formula  symmetry  theory  elastic shear modulus [GPa]  Young's modulus [GPa]
Pd4Pt4Ga  I4/mmm  r2SCAN  53  147
NiFe4Te4  I4/m  r2SCAN  24  64